Calculated properties

Within r²SCAN+rVV10, H2/hexagonal La2O3(0001) (clean) (coverage 0.83 × 10¹⁴ cm⁻², molecular state) is found to have a deformation energy of the surface of 0.00 eV, a deformation energy of the adsorbate of 0.00 eV, an interaction energy of the deformed adsorbate and surface of -0.11 eV, a nonlocal dispersion term of the adsorption energy of -0.04 eV, a zero-point energy change on adsorption of 0.07 eV and a highest harmonic wavenumber of the adsorbate of 4324 cm-1.

Substitutional Ni in diamond (C) (charge +1, spin 1/2, about C2v symmetry, nucleus: C with 4 C at 1.52 to 1.56 Å, 2.47 Å from the atom with the most spin, mean of 4 alike) was studied in DD-PBE0 on HSE06 geometries, where its isotropic ¹³C hyperfine coupling a equals -9.14 MHz, its axial ¹³C hyperfine coupling b (A∥ = a + 2b) equals 0.75 MHz and its net spin on the atom (in its Voronoi cell) equals -0.001 electrons.

Within ωB97M-V//ωB97X-D3(BJ), gaseous Ni(OOH)Cp (remark: the singlet is spin-contaminated, so the true gap may be twice this) is found to have an energy of the singlet relative to the triplet of 31.7 kJ/mol.

Ga on Si's site next to interstitial Cu in alpha-quartz SiO2 in P3221 (charge -1, spin 1/2, about C1 symmetry, nucleus: O with 1 Si at 1.60 Å, 1 Ga at 1.85 Å and 1 Cu at 1.96 Å, 1.96 Å from the atom with the most spin) was studied in DD-PBE0 on HSE06 geometries (remark: this charge is never the stable one; the sign means little, as η is near 1), where its quadrupole coupling eQVzz/h of ¹⁷O equals -4.26 MHz.

the reaction Ru(chd)(CO)3* + O* → Ru(cyclo[CH2CHCHCHCHCH])(CO)3* + OH* on Ru(10-15) (chd: 1,3-cyclohexadiene) was studied in harmonic transition-state theory on optB88-vdW//rev-vdW-DF2 (remark: the same calculation in rev-vdW-DF2 missed its lab check on barriers; the barrier may be far too high, as the path may not begin at the reactant's lowest pose), where its log10 of the forward rate constant in s⁻¹ (200 °C, per site at unit coverages) equals -6.7, its log10 of the forward rate constant in s⁻¹ (300 °C, per site at unit coverages) equals -3.4 and its log10 of the forward rate constant in s⁻¹ (400 °C, per site at unit coverages) equals -1.1.

Within r²SCAN ΔSCF on r²SCAN+rVV10 geometries, a C atom (bonded to H, 2 C and Hf; one of 5 alike) of intact adsorbed HfCp(NMe2)3 on fluorinated (-111) face of monoclinic-phase HfO2 carrying 18.3 fluorine atoms per square nanometer (adsorbed at a surface density of 0.76 × 10¹⁴ per cm²) (remark: its lab check passed, but had no case like this; the surface is metastable, as it has a lower form; a bond of the surface opens) is found to have a core-level C 1s binding energy (from the vacuum level of the adsorbate-free surface, calibrated to one measured line) of 291.22 eV.

Within harmonic transition-state theory on r²SCAN+rVV10//rev-vdW-DF2, CH3C(ads) → CH3(ads) + C(ads) on Al-terminated NiAl(100) (remark: the same calculation in rev-vdW-DF2 missed its lab check on barriers) is found to have a log10 of the forward rate constant in s⁻¹ (200 °C) of -1.4, a log10 of the forward rate constant in s⁻¹ (300 °C) of 1.1, a log10 of the forward rate constant in s⁻¹ (400 °C) of 2.8 and a log10 of the backward rate constant in s⁻¹ (300 °C, per site at unit coverages) of -6.6.

Within optB88-vdW on rev-vdW-DF2 geometries, an ordered monolayer of the amine C4H11N (R-NH2 → RNH2*, R = butyl) on (0001) face of bare titanium (grafting density 3.85 molecules/nm², 2 per simulation cell) (remark: this kind of calculation missed its lab check; r2SCAN+rVV10's magnetism here may be an artefact; such changes were mostly too negative; noisy by about 0.05 eV; without spin, though the layer may be magnetic) is found to have a change in work function on coating of -2.42 eV.

Cl trapped at a vacancy of C in hexagonal tantalum aluminum carbide Ta2AlC in P63/mmc (Cl coordination: 6 Ta + 6 C) was studied in r²SCAN, where its vibrational energy ħω of Cl in the fixed host (lowest of three modes) equals 42 meV, its vibrational energy ħω of Cl in the fixed host (middle of three modes) equals 42 meV and its vibrational energy ħω of Cl in the fixed host (highest of three modes) equals 44 meV.

Within PBE0-D3(BJ)/SMD//B3LYP-D4, the formation of SiH3(OH) and ZrCl(OH)(OSiH3)2 from HCl and Zr(OH)(OSiH3)3 in aqueous solution (1 M undissociated species in pure water, implicit solvent only) (remark: checked against only a few measurements) is found to have a Gibbs energy of reaction at 25 °C of -23.3 kJ/mol.

Within HSE, a defect pair of N substituting for O and B substituting for Si in zircon-type HfSiO4 (charge +3, spin 1/2, about C1 symmetry, nucleus: Si with 4 O at 1.62 to 1.64 Å, 3.06 Å from the atom with the most spin) (remark: the isotropic part lacks core polarization) is found to have a principal ²⁹Si hyperfine value (smallest in size) of 0.50 MHz, a principal ²⁹Si hyperfine value (middle in size) of 0.55 MHz and a principal ²⁹Si hyperfine value (largest in size) of -0.89 MHz.

Within ωB97M-V/SMD//B3LYP-D4, the first intermediate of NH3-assisted hydrolysis of the Si-Ge bond of the SiGe cluster model SiH(OH)2-GeH3 in aqueous solution (3 further explicit waters, etchant at 1 mol/L, associative path; at this point: adduct) is found to have a Si-Ge Wiberg bond order (bond to the leaving group) of 0.85, an intrinsic atomic orbital charge on the central Si of 1.28 e and an intrinsic atomic orbital charge on the leaving Ge of 0.09 e.

Within r²SCAN, cubic niobium nitride NbN in Fm-3m (stretched along [211], otherwise unconstrained) (remark: in r2SCAN the structure is unstable, or nearly so, even before it's strained) is found to have a transverse strain (perpendicular to the load and to [01-1], at 1% tensile strain) of -0.5 %, a transverse strain (perpendicular to the load and to [01-1], at 2.5% tensile strain) of -1.1 %, a transverse strain (perpendicular to the load and to [01-1], at 5% tensile strain) of -2.2 %, a transverse strain (perpendicular to the load and to [01-1], at 7.5% tensile strain) of -3.3 %, a transverse strain (perpendicular to the load and to [01-1], at 10% tensile strain) of -4.7 % and a transverse strain (perpendicular to the load and to [01-1], at 12.5% tensile strain) of -6.0 %.

The etch step (*N)3Si(OH) + H2O(g) → (*N)2Si(OH)2 + *NH (H2O breaking the Si-N back bond) on amorphous Si3N4 with 4.3 NH2 and 4.3 NH per nm² (at the Si that starts bonded to O at 1.65, N at 1.74, N at 1.75 and N at 1.77 Å, whose 1.77 Å bond breaks, 1.16 nm² cell) was studied in r²SCAN+rVV10 (remark: its edge-sharing tetrahedra may be unusually reactive; one patch of a glass that a learned potential made; one site of one small amorphous model; the surface is metastable, as it has a lower form), where its zero-point correction to the reaction energy (from the separated reactants to the product) equals 0.15 eV.

Within harmonic transition-state theory on rev-vdW-DF2, the loss of one H atom from adsorbed CH3CH2C to the Si/Ti-terminated Ti5Si3(0001) surface, leaving CH3CHC* and H* (remark: this method missed its lab check on barriers; the program warned about an electronic state; the barrier may be too low, as DFT didn't follow the whole path) is found to have a log10 of the forward rate constant in s⁻¹ (200 °C) of 6.1, a log10 of the forward rate constant in s⁻¹ (300 °C) of 7.3, a log10 of the forward rate constant in s⁻¹ (400 °C) of 8.2 and a log10 of the backward rate constant in s⁻¹ (300 °C, per site at unit coverages) of -0.8.

bond cleavage in HCOOH* to yield COOH* and H* on Ir(111) with an acetylacetonate adlayer of 1.9 ligands nm⁻² (1.61 nm² cell, acac: acetylacetonate) was studied in harmonic transition-state theory on RPBE//rev-vdW-DF2, where its log10 of the forward rate constant in s⁻¹ (200 °C) equals 2.9, its log10 of the forward rate constant in s⁻¹ (300 °C) equals 4.4, its log10 of the forward rate constant in s⁻¹ (400 °C) equals 5.4 and its log10 of the backward rate constant in s⁻¹ (300 °C, per site at unit coverages) equals -2.0.

Within PBE0-D3(BJ)/SMD//B3LYP-D4, the aqueous oxidation of the Si-Si bond of SiF3-SiH2BH3⁻ (a cluster model of boron-doped silicon) by HO2⁻ (3 further explicit waters, etchant at 1 mol/L, multistep oxidation) (remark: this method missed its lab check; continuum solvation is poor at so high a charge) is found to have a Gibbs energy of the reactant complex relative to the separated reactants (25 °C) of 23.6 kJ/mol, a Gibbs energy of the intermediate relative to the separated reactants (adduct, 25 °C) of -11.7 kJ/mol, a Gibbs energy of the second transition state relative to the separated reactants (Si-O forms, Si-Si breaks, O-O breaks and H transfer, 25 °C) of 14.6 kJ/mol and a Gibbs energy of the product complex relative to the separated reactants (25 °C) of -544.7 kJ/mol.

The reaction Sr* + 2 F* + en(g) → Sr vacancy + SrF2(en)(g) (en = ethylenediamine) at a top Sr atom (originally bonded to 7 F) on SrF2(111) facet (periodic surface cell, 1.29 nm² in area) was studied in ωB97M-V//r²SCAN+rVV10 (remark: not checked against measurements), where its overall reaction energy per atom removed equals 5.41 eV.

Within transition-state theory on RPBE//r²SCAN+rVV10, the reaction OH* + N2H4 → NHNH2* + H2O (surface group's replacement) on hydroxylated α-Al2O3(0001), with 15.3 bridging OH per nm² (1.37 nm² cell) (remark: not checked against measurements; a higher saddle may lie on the way; the product isn't quite the equation's) is found to have a log10 of the rate constant of crossing the barrier in s⁻¹ (from the adsorbed state, 100 °C) of -17.9, a log10 of the rate constant of crossing the barrier in s⁻¹ (from the adsorbed state, 200 °C) of -11.2 and a log10 of the rate constant of crossing the barrier in s⁻¹ (from the adsorbed state, 300 °C) of -6.9.

Within ωB97M-V//r²SCAN+rVV10, acetic acid adsorbed on fluorinated monoclinic ZrO2(001), with 7.5 bridging F per nm² (coverage 0.93 × 10¹⁴ cm⁻², molecular state) (remark: not checked against measurements) is found to have an adsorption energy (negative if bound) of -1.56 eV.

Within RPBE, an individual Na adatom on the bare Ta-terminated (0001) face of θ-phase TaN (remark: the same calculation in r2SCAN+rVV10 missed its lab check on barriers) is found to have a hopping diffusion barrier in the easiest direction of 0.023 eV.

Within r²SCAN+rVV10//rev-vdW-DF2, the reaction Al(CH3)* → Al* + CH3* on Al/Co-terminated CoAl(110) precovered with 7.7 Al(CH3) per nm² (0.91 nm² cell) (remark: this method puts whole depositions too far uphill; the slab's lower magnetic state isn't used) is found to have a reaction energy (each species adsorbed separately) of 2.20 eV.

An O atom (bonded to 2 In and 1 Zn; 3.43 Å from the defect) at an O vacancy holding two H (charge +2; as one H on metal and a hydroxyl; the missing O was bonded to 1 In and 2 Ga; nearest metals Ga at 1.9 Å, Ga at 2.2 Å, In at 2.8 Å, In at 3.4 Å and In at 3.5 Å) in amorphous phase of In-Ga-Zn-O with 3:1:1 cation stoichiometry was studied in r²SCAN (remark: not checked against measurements; a learned potential made the glass; without the cell's charged background, about 0.2 eV higher per unit of positive charge; with the core hole its sign may differ), where its initial-state O 1s binding-energy shift (relative to its element's mean in the defect-free film) equals -0.21 eV and its initial-state O 1s binding-energy shift (relative to the same atom without the defect) equals 0.03 eV.

WF6 on Ge(100)-(2×1) where every dimer carries one SH on one atom and one H on the other, the SH always on the same side of the row (coverage 0.78 × 10¹⁴ cm⁻², molecular state) was studied in rev-vdW-DF2//r²SCAN+rVV10 (remark: not checked against measurements; the gap nearly closes, so it's sensitive to the cell and method), where its adsorption energy (negative if bound) equals -0.27 eV.

C diffusion into the stepped Rh(211) surface (C coverage 1.4 atoms/nm², from the most stable surface site to the most stable subsurface site up to 2.15 Å deep) was studied in r²SCAN+rVV10 + harmonic transition-state theory on rescaled rev-vdW-DF2 geometries and vibrations (remark: the same calculation in rev-vdW-DF2 missed its lab check; the slab may have a lower magnetic state), where its log10 of the rate constant in s⁻¹ (200 °C) equals -3.7, its log10 of the rate constant in s⁻¹ (300 °C) equals -0.8 and its log10 of the rate constant in s⁻¹ (400 °C) equals 1.2.

A defect pair of an Al monovacancy and a C interstitial in hexagonal intermetallic Al5W in P6322 (Al vacancy on the 2d site) was studied in r²SCAN + defect scattering theory (remark: not checked against measurements; only the initial slope, as a whole at.% may add far less), where its residual resistivity in the dilute limit (averaged over directions) equals 50.7 μΩ cm per at.%, its residual resistivity in the dilute limit (along a) equals 45.6 μΩ cm per at.% and its residual resistivity in the dilute limit (along c) equals 60.9 μΩ cm per at.%.

An O atom (bonded to 1 In, 1 Ga and 2 Zn; 3.78 Å from the defect) at an O vacancy (charge +2; the missing O was bonded to 1 In and 2 Ga; nearest metals Ga at 2.0 Å, In at 2.1 Å, In at 2.8 Å, Ga at 3.0 Å and Ga at 3.1 Å) in InGaZnO4 (amorphous, quench rate = 270 K/ps) was studied in HSE06 on r²SCAN geometries (remark: such values missed their lab check; a learned potential made the glass), where its quadrupole coupling C_Q of ¹⁷O equals -1.12 MHz.

gaseous MnCp(CO)(PH3) (name: carbonyl(cyclopentadienyl)(phosphine)manganese) was studied in ωB97M-V without VV10//ωB97X-D3(BJ) (remark: not checked against measurements; a ground state's spin is unsure), where its mean static electronic polarizability equals 18.9 Å³.

Within rev-vdW-DF2, an ordered monolayer of the carboxylic acid C7H6O2 (R-COOH → RCOO* + H*, R = phenyl, H* on a surface anion) on unpassivated (110) face of rutile-structured GeO2 (grafting density 2.8 molecules/nm², 1 per simulation cell) (remark: not checked against measurements; sensitive to the slab's thickness) is found to have a reaction energy per molecule (from the uncoated surface and the gas, negative if favourable) of -2.19 eV and a reaction energy per area (from the uncoated surface and the gas, negative if favourable) of -6.1 eV/nm².

Within r²SCAN+rVV10, the reaction Co* + 2 Cl* + 2 C2H6(g) → Co(C2H5)2(g) + 2 HCl(g) at the added Co atom (originally bonded to 4 Cl) on CoCl2(10-14) with one added CoCl2 unit (1.49 nm² cell) (remark: this method missed its lab check on which materials etch; another spin state is close in energy) is found to have an overall reaction energy per atom removed of 5.21 eV.

A Zn atom (bonded to 4 O; to 5 O without the defect; 2.69 Å from the defect) at interstitial H (charge -1; as a hydroxyl; nearest metals Ga at 2.5 Å, Zn at 2.7 Å, Ga at 2.8 Å, Zn at 2.9 Å and In at 2.9 Å) in amorphous phase of In-Ga-Zn-O with 1:3:6 cation stoichiometry was studied in LAK on r²SCAN geometries (remark: such values missed their lab check; a learned potential made the glass; metals trap two of the electrons, and in HSE06 such forms are almost never as stable as charge +1; includes a lasting rearrangement of the glass), where its quadrupole coupling C_Q of ⁶⁷Zn equals -26.6 MHz.

Within harmonic transition-state theory on RPBE//rev-vdW-DF2, the reaction Si2H6* → SiH3SiH2* + H* on Ni-terminated δ-Ni2Si(100) (axes b < a < c) precovered with 2.9 CH2CHCH2 per nm² (1.05 nm² cell) (remark: the layer rearranges into a higher form than its reference, and a lower one may exist) is found to have a log10 of the reaction probability per collision from the gas (300 °C, if the layer doesn't block it) of -0.4.